DFT results

Calculations on the (110) surface of Co2NiCu2 (I4mm) (5.2 Å film) with HISS yield a computed energy gap of 0.00 eV.
With r²SCAN, we obtain for the (110) surface of Ti$_{2}$FeCoSb$_{2}$ (I$\bar{4}$2d) (8.3 Å slab) (remark: doubtful) a magnetic moment per atom of 0.17 Bohr magnetons per atom.
Calculations on the (010) surface of Pd$_{3}$Au$_{2}$Al (Cmmm) (12.4 Å slab) with PBEsol yield a mean density of states in a window of roughly ±0.2 eV centred on E$_{F}$ of 0.280 states/eV per atom.
Calculations on neutral S on the Se site ($\mathrm{S_{Se}}$) in K$_{2}$PbSSe (P$\bar{1}$) (30-atom cell, μ$_{i}$ = μ$_{i}$(pure element)) with LAK (remark: doubtful: it includes the strain energy of another functional's geometry) yield a defect formation enthalpy ΔH$_{f}$ of -0.10 eV.
Calculations on a Ru dopant on a Rh site ($\mathrm{Ru_{Rh}}$) in Mn$_{3}$Rh$_{2}$Se$_{8}$ (C2/m) (substituted fraction x = 1/4) with r²SCAN (remark: not the ground state; doubtful) yield a mean density of states in a window of roughly ±0.4 eV centred on E$_{F}$ of 0.300 states/eV per atom, a spin polarisation of the electronic states near the Fermi level of 62.51 %, a total spin magnetic moment of the cell of 21 Bohr magnetons and a maximum site-projected spin moment of 4.463 Bohr magnetons.
With r²SCAN, we obtain for the (110) surface of Ca$_{2}$YAg (P4mm) (7.7 Å slab) a workfunction of 2.87 eV.
With mBEEF, we obtain for AlVO$_{4}$ (F$\bar{4}$3m) (remark: doubtful: it includes the strain energy of another functional's geometry) a formation energy from the elements of -2.90 eV atom⁻¹.
With HSE06, we obtain for the (10-10) surface of La2Rh3Zn (P63/mmc) (4.8 Å film) a workfunction of 2.44 eV.